crystal; space group; system; method; remark; result
gas-phase reaction NiCl₂ + CH₃CH₂OH → Ni(CH₃CH₂O)Cl + HCl; -; -; collision-limit rate theory on r2SCAN-D4//ωB97X-D3(BJ); "the same calculation in ωB97M-V missed its lab check on rates; no saddle was found, and the real rate may be far lower"; "log10 of an upper limit on the rate constant (cm³ molecule⁻¹ s⁻¹) at 100 °C in the high-pressure limit -15.2; log10 of an upper limit on the rate constant (cm³ molecule⁻¹ s⁻¹) at 200 °C in the high-pressure limit -13.9; log10 of an upper limit on the rate constant (cm³ molecule⁻¹ s⁻¹) at 300 °C in the high-pressure limit -13.1; log10 of an upper limit on the rate constant (cm³ molecule⁻¹ s⁻¹) at 400 °C in the high-pressure limit -12.5"
interstitial H near the interface of amorphous HfO2 on monolayer WS2; -; 6.0 Å into the amorphous HfO2 from interface 1, bonded to 1 O at charge +1, bonded to 2 Hf at charge -1, Fermi level at the VBM of monolayer WS2, against H2 molecules; HISS; "one site in one model; not converged with the cell's size; its depth differs with its charge; not checked against measurements"; ΔH_f (q = +1) -2.35 eV
gas-phase dissociative electron attachment e⁻ + WO2(OtBu)2 → WO2(OtBu)⁻ + OtBu; -; -; B2GP-PLYP-D3(BJ)//ωB97X-D3(BJ); not checked against measurements; reaction threshold energy from thermochemistry at 0 K 3.07 eV
amorphous multicomponent oxide with In, Ga and Zn cations in a mole ratio of 1:1:2; -; "O atom (bonded to 2 In and 2 Zn; to 2 In and 1 Zn without the defect; 3.08 Å from the defect) at an O vacancy (charge 0; the missing O was bonded to 1 In, 1 Ga and 2 Zn; nearest metals Ga at 1.6 Å, In at 1.6 Å, Zn at 2.7 Å, Zn at 2.9 Å and Ga at 3.1 Å)"; r2SCAN; "not checked against measurements; a learned potential made the glass; with the core hole its sign may differ"; "initial-state contribution to the O 1s binding energy shift from the average over O atoms in the defect-free film -0.52 eV; initial-state ΔBE(O 1s) vs. the same atom without the defect 0.41 eV"
transition state of the gas-phase protolysis Sn(N(CH3)2)4 + CH3OH → Sn(N(CH3)2)3(CH3O) + HN(CH3)2; -; reaction path with 2S+1 = 1; ωB97X-D3(BJ); -; "magnitude of the imaginary wavenumber 973 1/cm; net charge of the first reactant fragment from Hirshfeld population analysis 0.10 e"
reaction MoO2(acac)2* → MoO(acac)2* + O* on Mo(110) precovered with 1.1 acac per nm²; -; 1.75 nm² cell, acac: acetylacetonate; RPBE//rev-vdW-DF2; "the saddle has no imaginary mode on a rigid slab; the search may have missed a lower arrangement of the layer; the clean surface's value is doubtful"; ΔE_a,app (covered − clean), with gas-phase reference states 0.41 eV
a-In-Al-Zn-O (In:Al:Zn = 3:1:2) containing an H_i defect; -; N = 154 atoms, sample 6; DD-PBE0; "a learned potential made the glass; the activation energy is too high, to judge by measurements on In-Ga-Zn oxides"; activation energy for long-range migration out of the deepest trap site, charge +1 1.11 eV
WF₆ adsorbed on fluorinated wurtzite ZnO(0001), with 5.6 bridging F per nm²; -; non-dissociative adsorption, θ = 0.92 nm⁻²; HSE06-D3//r2SCAN+rVV10; "not checked against measurements; the slab has an unscreened polarization field; at best metastable, as a reacted form is lower in r2SCAN+rVV10; a bond of the surface opens"; adsorption energy E_ads (negative = exothermic) -1.04 eV
clean germanium (001) 2×1 surface under an equibiaxial in-plane strain of −3.0%; -; neutral In atom on Ge's site, A = 1.20 nm² per surface cell; HSE06-D3(BJ)//r2SCAN+rVV10; r2SCAN+rVV10 missed its lab check; "E_seg, 9th → 1st (outermost) layer (negative if favorable) -1.13 eV; segregation energy from the ninth to the second atomic layer, negative if favourable -0.38 eV; layer-9-to-layer-3 segregation energy, inter-row position, negative values favour segregation -0.40 eV; energy change on moving the atom from the ninth to the fourth layer, between dimer rows -0.23 eV; segregation energy from layer 9 to layer 4 (beneath a dimer row), negative if favorable -0.04 eV; segregation energy from layer 9 to layer 6, negative if favorable -0.06 eV"
amorphous oxide of In and Ga in the atomic ratio 1:2; -; "Ga atom (bonded to 4 O; 3.67 Å from the defect) at an O vacancy (charge +2; the missing O was bonded to 2 In and 1 Ga; nearest metals In at 2.2 Å, In at 2.3 Å, Ga at 2.8 Å, Ga at 3.3 Å and Ga at 3.5 Å)"; r2SCAN; "not checked against measurements; a learned potential made the glass; includes a lasting rearrangement of the glass; without the cell's charged background, about 0.2 eV higher per unit of positive charge; with the core hole its sign may differ"; "initial-state contribution to the Ga 1s binding energy shift from the average over Ga atoms in the defect-free film -0.40 eV; initial-state ΔBE(Ga 1s) vs. the same atom without the defect -0.21 eV"
F-covered AlN(0001) (3 F per 4 topmost Al); -; "surface Al atom (bonded to F and 3 N; 1.8 Å below the adsorbate-free surface's top heavy atom; Al-F 1.66 Å, Al-N 1.88 to 1.91 Å) beside intact adsorbed Hf(NMe2)4, adsorption density 1.00 nm⁻²"; r2SCAN ΔSCF on r2SCAN+rVV10 geometries; "its lab check passed, but had no case like this; the slab has an unscreened polarization field; partly dissociated, with a bond stretched by over 18%; the slab's own field lowers the top's lines by roughly 0.55 eV against the substrate's; its calibration, in a metal, may not carry over; a bond of the surface opens"; Al 2p3/2 BE (vs. E_vac of the adsorbate-free surface, one-point calibration to experiment) 79.65 eV
amorphous oxide of In and Ga in the atomic ratio 2:1; -; "O atom (neighbours In at 2.11 Å (which has 6 O), In at 2.18 Å (4 O), In at 2.24 Å (5 O), In at 2.52 Å (7 O); 3.46 Å from the defect) at an O vacancy holding one H (charge -1; as H on metal; the missing O was bonded to 2 In and 2 Ga; nearest metals In at 1.6 Å, In at 2.0 Å, Ga at 2.2 Å, Ga at 3.0 Å and Ga at 3.3 Å)"; r2SCAN; "not checked against measurements; a learned potential made the glass; it may ionize in a larger cell; metals trap two of the electrons, and in HSE06 such forms are almost never as stable as charge +1; includes a lasting rearrangement of the glass; without the cell's charged background, about 0.2 eV higher per unit of positive charge; with the core hole its sign may differ"; "initial-state contribution to the O 1s binding energy shift from the average over O atoms in the defect-free film -0.74 eV; initial-state ΔBE(O 1s) vs. the same atom without the defect -0.51 eV"
a-Ta₂O₅ (4.7 OH/nm²); -; "Si atom (in C5H16NSi, which has no bond to the surface; bonded to 3 C and N) of reacted SiMe3(NMe2) (turned into C5H16NSi (with H from the slab, with no bond to the surface)), adsorption density 0.79 nm⁻²"; r2SCAN ΔSCF on r2SCAN+rVV10 geometries; "not checked against measurements; one small patch, and a learned potential made the glass; the surface is metastable, as it has a lower form; other products may be lower"; "Si 2p3/2 core-level shift (CLS) referenced to Si with one N and 3 C neighbors in the free SiMe3(NMe2) molecule 0.62 eV; initial-state contribution to the Si 2p3/2 XPS shift relative to Si bonded to N and 3 C in the isolated SiMe3(NMe2) molecule 1.51 eV; screening-induced part of the Si 2p3/2 core-level shift relative to the Si bonded to N and 3 C in free Me3SiNMe2 molecules -0.89 eV"
gaseous InC15H34NO, the monomer of In2(C7H16NO)2(tBu)4 (C7H16NO has SMILES CC(C)(C)NCCC[O-]); -; from the crystal with space group C2/c, 4 formula units per primitive cell, hypothetical packing copied from the Ga analogue, an ordered model of a disordered crystal; rev-vdW-DF2; -; dipole moment μ 5.34 D
wurtzite GaN; #186; (Mn_Ga–Beᵢ) defect complex, charge +2, spin 2, about Cs symmetry, nucleus: Ga with 4 N at 1.94 to 1.98 Å, 3.15 Å from the atom with the most spin, mean of 2 alike; DD-PBE0 on HSE06 geometries; the isotropic part lacks core polarization; "⁶⁹Ga isotropic hyperfine coupling 9.36 MHz; axial hyperfine coupling constant b of ⁶⁹Ga (with A∥ = a + 2b) 0.61 MHz"
amorphous multicomponent oxide with In, Ga and Zn cations in a mole ratio of 2:1:2; -; "O atom (bonded to 3 In and 1 Ga; 3.80 Å from the defect) at an O vacancy (charge 0; the missing O was bonded to 2 In and 1 Ga; nearest metals In at 1.5 Å, In at 2.0 Å, Ga at 2.1 Å, Ga at 3.2 Å and Zn at 3.4 Å)"; r2SCAN; "not checked against measurements; a learned potential made the glass; with the core hole its sign may differ"; "initial-state contribution to the O 1s binding energy shift from the average over O atoms in the defect-free film 0.12 eV; initial-state ΔBE(O 1s) vs. the same atom without the defect 0.33 eV"